Formula & Symmetry & System & Functional & Remark & Surface energy [J m-2] & experiment \\
\hline
(10-10)-oriented HfGa$_2$CdO$_6$ surface & #164 & 11.9 Å film & LDA & doubtful: it includes the strain energy of another functional's geometry & 0.8 & - \\
tellurium (Te) & #221 & (311) facet, 10.5 Å film & HSE06 & doubtful: it includes the strain energy of another functional's geometry & 0.1 & - \\
BaAu & Pnma & (100) surface, 8.3 Å film & MACE-MPA-0 (machine-learned potential) & - & 0.4 & - \\
(010)-oriented GaAuTe$_3$ surface & #2 & 12.8 Å film & PBEsol & - & 0.2 & - \\
(110)-oriented W$_2$NbTa surface & #225 & 11.3 Å film & HISS & doubtful: it includes the strain energy of another functional's geometry & 3.3 & - \\
(101)-oriented ZrMgN$_2$ surface & #141 & 8.0 Å film & PET-OMAD-S (machine-learned potential) & - & 1.7 & - \\
α-CsReO4 & I41/amd & (001) surface, 14.7 Å film & LDA & - & 0.2 & - \\
(100)-oriented NiPd$_3$Fe$_2$ surface & #12 & 15.8 Å film & PET-OMat-S (machine-learned potential) & - & 1.8 & - \\
CaAl2Te4 & P4/nbm & (100) surface, 8.0 Å film & r2SCAN & - & 0.2 & - \\
(100)-oriented PdIrGe$_2$ surface & #31 & 10.9 Å film & optB88-vdW & doubtful: it includes the strain energy of another functional's geometry & 1.6 & - \\
Pd5Cu4 & I4/mmm & (110) surface, 17.0 Å film & PBEsol & - & 1.8 & - \\
palladium (Pd) & #166 & (0001) facet, 20.4 Å film & HSEsol & doubtful: it includes the strain energy of another functional's geometry & 1.5 & Pd (fcc, Fm-3m): mean surface energy = 2.1 J/m² \\
(100)-oriented Mo$_8$V surface & #139 & 9.3 Å film & AM05 & doubtful: it includes the strain energy of another functional's geometry & 3.7 & - \\
BaMnIrAs2 & I-4m2 & (100) surface, 3.9 Å film & HSE06 & not the ground state; doubtful: it includes the strain energy of another functional's geometry & 0.7 & - \\
tungsten diarsenide (WAs$_2$) & #36 & (110) facet, 12.6 Å film & r2SCAN & - & 1.8 & - \\
(100)-oriented Rh$_2$Mg$_2$Si surface & #127 & 6.1 Å film & r2SCAN & - & 1.9 & - \\
Pb4SnSeTe4 & I4mm & (110) surface, 12.7 Å film & vdW-DF3-opt1 & doubtful: it includes the strain energy of another functional's geometry & 0.3 & - \\
(101)-oriented FeV$_4$Ge$_3$ surface & #140 & 8.5 Å film & MACE-MPA-0 (machine-learned potential) & - & 1.7 & - \\
(110)-oriented Hf$_3$SiN surface & #63 & 9.6 Å film & PET-MAD-S 1.6 (machine-learned potential) & - & 2.4 & - \\
CoNiZn2 & Fm-3m & (110) surface, 4.0 Å film & PBEsol & - & 1.8 & - \\
(110)-oriented Al$_5$Ni$_4$Ta surface & #123 & 6.0 Å film & PBEsol & - & 2.0 & - \\
(100)-oriented FeYF$_6$ surface & #12 & 7.9 Å film & HISS & doubtful: it includes the strain energy of another functional's geometry & 1.1 & - \\
V2Pt3Pd & Cmmm & (100) surface, 7.7 Å film & BEEF-vdW & doubtful: it includes the strain energy of another functional's geometry & 2.1 & - \\
(100)-oriented RuV$_7$ surface & #139 & 8.4 Å film & PBEsol & - & 2.9 & - \\